First-principles data

BaAg2Bi2 [P21/m] was studied in PBEsol, where its shortest interatomic distance equals 2.785 angstrom.
Within MACE-MPA-0 (machine-learned potential), BaSr2Au3O6 [C2/m] is found to have a v_t (polycrystal) of 1.577 km/s and an elastic-constant Debye temperature T_D of 189.9 K.
Pd_Cu in T′-phase La2CuO4 (1 in 5) was studied in PBEsol+DMFT, where its long-time d-shell moment in the paramagnet (maximum over sites) equals 0.728 μ_B and its maximum instantaneous local moment of a d shell equals 0.911 μ_B.
As measured, undoped YCuO2 (phase not stated) has an optical gap of 3.5 eV. Within sX-LDA, P substituting for Cu in 2H-YCuO2 [P63/mmc] (1 in 8) is found to have a calculated largest energy gap near the Fermi level of 1.857 eV, a calculated energy separation between the highest filled and lowest empty states of 1.857 eV, a M_tot per cell of 2 μ_B and a largest local spin magnetic moment μ_spin of 0.703 μ_B.